Simulation summary

YbAgBi intermetallic [P63mc], Pb_Bi, substituted fraction x = 1/12 | DFT-r2SCAN (remark: doubtful: the average over energy may be far from the value at the Fermi level itself, and can even change the other way) | density of states N(E) averaged over approximately EF ± 0.4 eV: 4.556 states/eV per atom
Ca3Mg3In2Ga [P-62m], (10-10) surface, 6.9 Å film | HSE12 | calculated bandgap energy: 0.00 eV
La2Te5 [P21/m], Se substituting for Te (site 5 of 5), 1 in 20 | rVV10 (remark: doubtful: it relaxed to a cell whose proportions differ from the given one's by over 8%) | substitutional energy: 0.04 eV
Ni2CuTe6 [C2/m] | SG4 | density of states N(E) averaged over approximately EF ± 0.4 eV: 0.574 states/eV per atom
rubidium lithium molybdenum oxide (RbLiMoO4) [Cc], Na_Li, substituted fraction x = 1/4 | HISS | calculated largest energy gap near the Fermi level: 7.164 eV | calculated electronic gap between occupied and empty levels: 7.164 eV
In3P2As [Cc] | DFT-PBEsol | lowest ω_opt(Γ) (< 0 if imaginary): 46.95 cm-1
Pd2AsSe [P21/c], V_As⁰, 32-atom simulation cell | v2-sregTM | density of states N(E) averaged over approximately EF ± 0.4 eV: 0.474 states/eV per atom
FeRh3Al2 intermetallic [P4/mmm] | BEEF-vdW | density of states N(E) averaged over approximately EF ± 0.4 eV: 0.531 states/eV per atom | spin polarisation near the Fermi level: -57.02 % | maximum site-projected spin moment: 3.106 μ_B